DFT results

Within r2SCAN shifted to the HSE06 gap, Tm2O2(CN2) (P-3m1) (remark: 4f levels left out) is found to have a threshold energy for direct absorption of 1 per micrometer of 6.17 eV, a calculated absorption edge offset above Eg of 0.89 eV, a threshold energy for direct absorption of 10 per micrometer of 6.53 eV, an absorption coefficient at 589 nm from direct transitions of 0.00 per μm and an ideal solar cell efficiency for a 0.5 μm thick absorber with direct absorption only of 0.0 %.
Bi2FeO(SeO3)2Cl3 (P2_1/m) was studied in r2SCAN+U+rVV10 shifted to the HSE06 gap, where its threshold energy for direct absorption of 1 per micrometer equals 3.12 eV, its calculated absorption edge offset above Eg equals 0.04 eV, its threshold energy for direct absorption of 10 per micrometer equals 4.02 eV, its absorption coefficient at 589 nm from direct transitions equals 0.00 per μm and its ideal solar cell efficiency for a 0.5 μm thick absorber with direct absorption only equals 3.2 %.
Within r2SCAN shifted to the HSE06 gap, NaNdP2S6 (P-1) (remark: 4f levels left out) is found to have a threshold energy for direct absorption of 1 per micrometer of 3.72 eV, a calculated absorption edge offset above Eg of 0.14 eV, a threshold energy for direct absorption of 10 per micrometer of 4.18 eV, an absorption coefficient at 589 nm from direct transitions of 0.00 per μm and an ideal solar cell efficiency for a 0.5 μm thick absorber with direct absorption only of 0.5 %.
tristrontium tungstate (Sr3WO6) (R-3) was studied in r2SCAN shifted to the HSE06 gap, where its threshold energy for direct absorption of 1 per micrometer equals 4.95 eV, its calculated absorption edge offset above Eg equals 0.20 eV, its threshold energy for direct absorption of 10 per micrometer equals 5.30 eV, its absorption coefficient at 589 nm from direct transitions equals 0.00 per μm and its ideal solar cell efficiency for a 0.5 μm thick absorber with direct absorption only equals 0.0 %.